Computed values

crystal, symmetry, case, method, remark, result
the transition state in the aqueous cleavage of the Si-N bond of Si(NH2)3-N(SiH3)2 (a cluster model of silicon nitride) by HCl, -, "3 further explicit waters, etchant at 1 mol/L, its parts already together, direct path with no adduct; at this point: Si-Cl forms and Si-N breaks", B3LYP-D4/C-PCM, -, Si–N_LG distance (LG: leaving group) 2.398 Å; magnitude of the imaginary vibrational frequency 187 cm⁻¹; forming Si–Cl bond distance 2.249 Å; attack angle relative to the bond to the leaving group 178 deg
Ge-Ge bond cleavage in GeH₂(GeH₃)-GeH₃ (a cluster model of germanium) by NH₂O⁻ in aqueous solution, -, "3 further explicit waters, etchant at 1 mol/L, direct path with no adduct", ωB97M-V/SMD//B3LYP-D4, this method missed its lab check; ωB97M-V's barriers for Ge and SiGe are far above those from measured etch rates, "ΔG‡ at 25 °C (maximum rise in G from the reactants or any prior minimum) 116.6 kJ/mol; log10(k_Eyring/s⁻¹) per bond at 25 °C with 1 mol/L etchant -7.6; common logarithm of the per-bond second-order rate constant k2 in L mol⁻¹ s⁻¹ (Eyring theory, 25 °C, infinite dilution) -7.6"
gaseous Ca(allyl)2, -, -, PBE0-D3(BJ), -, molecular dipole moment 0.81 D; highest occupied molecular orbital (HOMO) energy -5.41 eV; calculated HOMO–LUMO gap 4.42 eV; ZPE correction to the electronic energy 357.4 kJ/mol; S° at T = 298 K 394 J/(mol K); calculated harmonic wavenumber of the strongest IR absorption band 1581 cm⁻¹
bulk SiGe (F-43m) in which 3.12% of the germanium sites are occupied by boron (impurity density 7.3×10²⁰ cm⁻³), -, "ordered alloy, periodic array of neutral dopants, at the undoped r2SCAN lattice, no spin-orbit coupling", LAK on r2SCAN geometries, not checked against measurements, impurity scattering potential for holes (rms matrix element times cell volume) at q = 0.57 Å⁻¹ and 0.34 eV from the valence band edge 42 eV Å³
amorphous In-Ga-Zn-O (In:Ga:Zn = 2:2:1), -, "O atom (bonded to 3 In and 1 Zn at 2.02 to 2.35 Å), defect-free, quenched sample 6", r2SCAN with semicore states, such values missed their lab check; a learned potential made the glass, ¹⁷O quadrupole coupling C_Q (eQV_zz/h) -1.89 MHz
α-titanium, P6₃/mmc, r2SCAN structure, LAK, the lattice has imaginary phonons at 295 K in one or more functionals, Sharvin conductance per unit area through the (0001) plane 0.651 ×10¹⁵ S/m²; Sharvin conductance per unit area through the (10-10) plane 0.580 ×10¹⁵ S/m²; Sharvin conductance per unit area through the (11-20) plane 0.591 ×10¹⁵ S/m²; Sharvin conductance per unit area through the (10-11) plane 0.599 ×10¹⁵ S/m²
gaseous CoH(CO), -, name: carbonylhydridocobalt, r2SCAN-D4//ωB97X-D3(BJ), not checked against measurements; the double hybrid and the other functionals disagree, adiabatic electron affinity EA_ad 1.37 eV; vertical photodetachment energy of the anion 1.48 eV
Ti(CH3CH(CH3)O)2 adsorbed on Si/Ti-terminated Ti5Si3(0001), -, -, rev-vdW-DF2, this method missed its lab check; the program warned about an electronic state, "formation energy taking Ti(s), CH₄(g), H₂O(g) and H₂(g) as the reference states -0.42 eV"
B + Ta system (two neutral atoms in free space), -, lowest electronic state found, scalar-relativistic r2SCAN, -, highest occupied orbital eigenvalue εH at 0.45 Å -4.29 eV; highest occupied orbital eigenvalue εH at 0.5 Å -3.75 eV; highest occupied orbital eigenvalue εH at 0.6 Å -3.09 eV; highest occupied orbital eigenvalue εH at 0.7 Å -2.88 eV; highest occupied orbital eigenvalue εH at 0.8 Å -2.79 eV; highest occupied orbital eigenvalue εH at 0.9 Å -3.75 eV
the reaction CH3CH(CH3)CH(CH3)CH3* → CH3CH(CH3)C(CH3)CH3* + H* on Al-terminated RuAl(100), -, -, harmonic transition-state theory on r2SCAN+rVV10//rev-vdW-DF2, the same calculation in rev-vdW-DF2 missed its lab check on barriers, "log10 of the rate constant of the forward reaction in s⁻¹ at 200 °C -5.8; log10 of the rate constant of the forward reaction in s⁻¹ at 300 °C -2.8; log10 of the rate constant of the forward reaction in s⁻¹ at 400 °C -0.7; log10 kb (s⁻¹ per site, unit coverages) at 300 °C 2.4; log10 of the reactive sticking coefficient at 300 °C -14.4"
a single Ir adatom on two layers of pseudomorphic Cu on Ir(111), -, -, PBEsol, "the same calculation in r2SCAN+rVV10 missed its lab check on metal adatoms; the adatom is metastable, as it's lower once it enters or rearranges the surface; it's partly embedded in the top layer; the added element's arrangement is assumed", Eb of the adatom relative to the free atom (negative = bound) -5.749 eV
boron nitride, F-43m, "C substitutional on N (C_{N}), charge 0, spin 1/2, about C3v symmetry, nucleus: N with 4 B at 1.56 to 1.59 Å, 2.5 Å from the atom with the most spin, mean of 3 alike", r2SCAN on HSE06 geometries, -, ¹⁴N nuclear quadrupole coupling constant 0.29 MHz; net unpaired spin inside the atomic Voronoi polyhedron 0.053 electrons